With r²SCAN, we obtain for parakeldyshite (ZrNa2Si2O7) a 11 component of the elastic stiffness tensor in Voigt notation of 150 GPa, a 12 component of the elastic stiffness tensor in Voigt notation of 50.6 GPa, a 13 component of the elastic stiffness tensor in Voigt notation of 22.4 GPa, a 22 component of the elastic stiffness tensor in Voigt notation of 129 GPa, a 23 component of the elastic stiffness tensor in Voigt notation of 40.7 GPa and a 33 component of the elastic stiffness tensor in Voigt notation of 156 GPa. Calculations on RhNiSr2O6 (space group P2_1/c) with r2SCAN+U yield a 44 component of the elastic stiffness tensor in Voigt notation of 67.1 GPa, a 55 component of the elastic stiffness tensor in Voigt notation of 73.9 GPa, a 66 component of the elastic stiffness tensor in Voigt notation of 44.2 GPa, a 15 component of the elastic stiffness tensor in Voigt notation of -4.0 GPa, a 25 component of the elastic stiffness tensor in Voigt notation of -1.5 GPa and a 35 component of the elastic stiffness tensor in Voigt notation of 2.5 GPa.